DFT results

With DFT-PBE, we obtain for a (001) surface slab of TiAl4 (~10 Å slab cut parallel to {310} of the cubic parent structure, with Ga occupying the outermost Al sites) a work function of 4.04 eV.

With PBE+D3(BJ), we obtain for a 2D sheet of monoclinic TaNbS2Se2 (space group C2/m) (2-layer stack) a work function of 5.00 eV.